DFT results

crystal  space group  case  theory  remark  IP [eV]
Ga4Se3S  Cm  sheet, 1 layer  revTPSS  doubtful  5.9
YInB2N4  Cm  (010) surface, 7.2 Å film  PBE  -  4.3
Ga$_{4}$Te$_{2}$SeS  -  nanosheet  PBEsol+D3  doubtful  5.6
trigonal AlGaAsSb  P3m1  (11-20) slab, 6.3 Å film  HSE06@PBE  -  5.4